Calculated properties

LDA (VWN) run on CsAgPo (P4/nmm) finished: calculated lowest direct bandgap = 0.236 eV
WC run on ZrMnCoGe (F-43m, No. 216) (remark: doubtful: the gap is so narrow that the bands may be crossed or inverted) finished: calculated lowest direct bandgap = 0.117 eV